Calculated properties

| compound | system | theory | result |
|---|---|---|---|
| gaseous In(SiH3)2⁺ | singlet, cation of: bis(silyl)indium | ωB97X-D3(BJ) | central atom–ligand distance d(In–Si) 2.547 angstrom; angle subtended at In by two Si atoms 180 ° |
| gaseous In(SiH3) | name: (silyl)indium | ωB97X-D3(BJ) | indium–silicon distance 2.687 angstrom |